First-principles data

rev-vdW-DF2 predicts that the transition state for diffusion of H into the Si-terminated C54-TiSi2(111) surface (axes a < b < c, 1.5 H atoms/nm², between its most stable site on the surface and that up to 2.15 Å deep) (remark: the clean surface is partly reconstructed) has a lower of the two H vibrational frequencies perpendicular to the path (host atoms fixed) of 1189 cm^-1 and an upper transverse-mode frequency of hydrogen in the rigid-lattice approximation of 1584 cm^-1.
DFT (r2SCAN) predicts that one hydrogen atom introduced into the amorphous Ti₃₇Al₂₇C₃₆ structure (in one simulation cell, at the energetically most favorable site, 1.83, 1.94 and 1.99 Å from neighboring Ti atoms) (remark: a learned potential made the glass) has a lowest of the three normal-mode frequencies of hydrogen in a rigid host of 706 cm^-1, a vibrational wavenumber of H in the frozen host (intermediate of three modes) of 1167 cm^-1 and a H vib. freq. (highest of 3, fixed host) of 1401 cm^-1.
rev-vdW-DF2 predicts that the TS for inward diffusion of H at Ru(0001) (the most weakly bound atom of an adsorbed layer of 10.5 H atoms/nm² (6 per cell), with the others left on the surface, between its most stable site up to 2.15 Å deep and that 2.15 to 4.3 Å deep) has a lower of the two H vibrational frequencies perpendicular to the path (host atoms fixed) of 1792 cm^-1 and an upper transverse-mode frequency of hydrogen in the rigid-lattice approximation of 1797 cm^-1.
rev-vdW-DF2 predicts that subsurface interstitial H under the ferromagnetic Ni(111) surface (2.1 × 10¹⁴ H atoms/cm², most stable position in the 2.15–4.3 Å depth range) has a lowest of the three H normal-mode frequencies in a rigid host of 800 cm^-1, a H local vibrational mode (LVM) frequency, middle of three, host frozen of 809 cm^-1 and a frozen-host frequency of the hardest of the three vibrational modes of the hydrogen atom of 820 cm^-1.
rev-vdW-DF2 predicts that subsurface interstitial H under the Ru/Si-terminated CsCl-type RuSi(110) surface (1.4 H atoms/nm², most stable site 2.15 to 4.3 Å deep) has a lowest of the three H normal-mode frequencies in a rigid host of 699 cm^-1, a H local vibrational mode (LVM) frequency, middle of three, host frozen of 1115 cm^-1 and a frozen-host frequency of the hardest of the three vibrational modes of the hydrogen atom of 1730 cm^-1.
rev-vdW-DF2 predicts that H adsorbed on Al/Ir-terminated IrAl(110) (hydrogen overlayer of 9.8 atoms/nm² (5 per cell), most loosely bound atom at its most stable binding site, others left adsorbed) has a lowest of the three H normal-mode frequencies in a rigid host of 498 cm^-1, a H local vibrational mode (LVM) frequency, middle of three, host frozen of 655 cm^-1 and a frozen-host frequency of the hardest of the three vibrational modes of the hydrogen atom of 1962 cm^-1.
rev-vdW-DF2 predicts that the transition state for diffusion of H into the Ir(111) surface (1.7 H atoms/nm², between its most stable site up to 2.15 Å deep and that 2.15 to 4.3 Å deep) has a lower of the two H vibrational frequencies perpendicular to the path (host atoms fixed) of 1682 cm^-1 and an upper transverse-mode frequency of hydrogen in the rigid-lattice approximation of 1696 cm^-1.
DFT (r2SCAN) predicts that one hydrogen atom introduced into the amorphous Ti₆₀Ni₄₀ structure (strongest binding site in one cell, Ti neighbor distances 1.89/1.90/1.90/1.94 Å) (remark: a learned potential made the glass) has a lowest of the three normal-mode frequencies of hydrogen in a rigid host of 1037 cm^-1, a vibrational wavenumber of H in the frozen host (intermediate of three modes) of 1206 cm^-1 and a H vib. freq. (highest of 3, fixed host) of 1292 cm^-1.
rev-vdW-DF2 gives subsurface interstitial H under the Mo(110) surface (1.8 H atoms/nm², most stable site up to 2.15 Å deep) a lowest of the three H normal-mode frequencies in a rigid host of 943 cm^-1, a H local vibrational mode (LVM) frequency, middle of three, host frozen of 1365 cm^-1 and a frozen-host frequency of the hardest of the three vibrational modes of the hydrogen atom of 1509 cm^-1.